Simulation summary

| Crystal | Symmetry | System | Functional | Remark | Result |
|---|---|---|---|---|---|
| tetragonal copper dialuminide (CuAl₂) | I4/mcm | free-standing (110) slab, 3.11 nm thick,, [11̄1̄] transport at 300 K, 29-atomic-layer slab with two Al-terminated surfaces, each cleaved 1.35 Å above the underlying Al layer, top side carrying an ordered N adlayer of 4.9 × 10¹⁴ atoms/cm² | RPBE on rescaled r2SCAN geometries | not checked against measurements | ballistic conductance per unit width 23.9 G₀/nm; G_ballistic/A 0.585 ×10¹⁵ S/m²; Sharvin conductance per unit area relative to the bulk value 0.602; fraction of bulk conductivity at the same constant scattering time 0.414; ballistic conductance normalized to the clean-film value in the same crystallographic direction 0.730 |
| tetragonal diplatinum silicide (Pt₂Si) | I4/mmm | free-standing (101) slab, 0.33 nm thick,, 3-atomic-layer slab, both surfaces Pt-terminated, unrelaxed spacing of 0.82 Å to the subsurface Si layer, T = 300 K, transport along [11̄1̄] | PBEsol on rescaled r2SCAN geometries | not checked against measurements | width-normalized ballistic conductance at ΔE_F = -0.2 eV 4.48 G₀/nm; width-normalized ballistic conductance at ΔE_F = -0.1 eV 4.25 G₀/nm; width-normalized ballistic conductance at ΔE_F = +0.1 eV 2.99 G₀/nm; width-normalized ballistic conductance at ΔE_F = +0.2 eV 2.38 G₀/nm |